DFT results

* C2Cr3N2Nb in C2/m, No. 12: rMS-RPBEl DOS within ~0.2 eV of EF 0.343 states/eV per atom
* Al5S4Si in I4/m, No. 87, P = 8 GPa: MGGAC DOS within ~0.2 eV of EF 0.239 states/eV per atom
* Cr3O5Sr2 in Cmmm, No. 65: PBEsol DOS within ~0.2 eV of EF 0.714 states/eV per atom, spin polarization P close to the Fermi level 60.85 %, largest local magnetic moment (spin contribution) 3.052 Bohr magnetons
* CsF6Pt in R-3m, No. 166, -2% axial strain in the [1-100] direction: v2-sregTM (remark: doubtful: the cells may differ in a second way, such as a distortion that only some of them made, so their differences needn't come from the stated change) DOS within ~0.2 eV of EF 1.583 states/eV per atom
* Ti2VSi3 in Amm2, +1% biaxial strain in the (010) plane: LAK DOS within ~0.2 eV of EF 0.497 states/eV per atom
* Br6CrCs2 in Fm-3m, No. 225, +3% axial strain in the [110] direction: MS-B86bl DOS within ~0.2 eV of EF 1.588 states/eV per atom, spin polarization P close to the Fermi level 53.68 %, largest local magnetic moment (spin contribution) 2.808 Bohr magnetons
* In2B2PSb3 in P-4m2: LDA DOS within ~0.2 eV of EF 0.093 states/eV per atom
* HfNi2Ru2Ti2Zr in P-4m2, No. 115: PBEsol DOS within ~0.2 eV of EF 0.964 states/eV per atom, GH 41.27 GPa, Young's modulus (Voigt–Reuss–Hill average) 115.3 GPa, C11 255.9 GPa, C12 133.4 GPa, C13 171.9 GPa
* In5PSb4 in Cmmm, No. 65: HSE06 DOS within ~0.2 eV of EF 0.366 states/eV per atom
* Hf2Mn2Zn in Immm: PBEsol DOS within ~0.2 eV of EF 1.098 states/eV per atom
* B2 RuAl in Pm-3m, +1.6% biaxial strain in the (110) plane, other dimensions held: r2SCAN DOS within ~0.2 eV of EF 0.784 states/eV per atom, average band velocity magnitude at EF 5.641 10⁵ m/s, strain-induced change in total energy 10.74 meV atom⁻¹, average in-plane stress (tensile positive) 7.725 GPa
* Ag2PtSr in Cmcm, No. 63: LDA DOS within ~0.2 eV of EF 0.322 states/eV per atom